DFT results

Y3AsSe2 (P-3m1) / r²SCAN / interband imaginary permittivity ε″ at 3 eV 3.6 / interband imaginary permittivity ε″ at 5 eV 7.3
CsPbPaS4 (Imma) / r²SCAN+rVV10 / mean atomic volume 31.6 Å³/atom
MnCoCuGe2 (Pmma) / r²SCAN / mean atomic volume 13.5 Å³/atom
Co5PtS8 (F-43m) / r²SCAN / μ_Pt -0.18 μ_B
TbAc2InO6 (P21/c) / r²SCAN / m*_DOS (electrons) 0.36 mₑ / effective density of states at the conduction band edge at 300 K 5.4e+18 cm^-3 / energy separation between the two lowest conduction bands 0.89 eV / hole eff. mass 1.6 mₑ / density of states effective mass of holes 1.4 mₑ / hole effective density of states (Nv) at 300 K 4.3e+19 cm^-3
RbPaSe2S (P4/mmm) / r²SCAN+rVV10 / m*_DOS (electrons) 6.1 mₑ / effective density of states at the conduction band edge at 300 K 3.8e+20 cm^-3 / energy separation between the two lowest conduction bands 0.00 eV / hole eff. mass 0.48 mₑ / density of states effective mass of holes 1.1 mₑ / hole effective density of states (Nv) at 300 K 3e+19 cm^-3
CaRhAsO6 (P-31c) / r²SCAN / μ_Rh 0.83 μ_B / μ_O 0.14 μ_B
Ti3VCo4 (P4/mmm) / r²SCAN / mean atomic volume 13.0 Å³/atom
La2Ni8As (Amm2) / r²SCAN / Drude plasma frequency 2.26 eV / Fermi-surface rms average of v_F 2.10 ×10⁵ m/s / interconnect figure of merit ρλ 22.5 ×10⁻¹⁶ Ω m² / minimum plasma energy ħω_p 1.28 eV / highest plasma frequency ω_p in any direction 2.68 eV / ρλ along the most favorable axis 15.6 ×10⁻¹⁶ Ω m²
Cr2AmF12 (P-1) / r²SCAN+U+rVV10 / electron mass 9° off the a-axis 48 mₑ
Li2In2Te3S (C2) / r²SCAN+rVV10 / Li–S nearest-neighbor distance 2.41 Å / In–S nearest-neighbor distance 2.51 Å / Li–Te nearest-neighbor distance 2.75 Å
Cu2NiF8 (P21/c) / r²SCAN+U / avg. Bader vol. (Cu) 8.6 Å³ / avg. Bader vol. (Ni) 8.4 Å³ / avg. Bader vol. (F) 12.9 Å³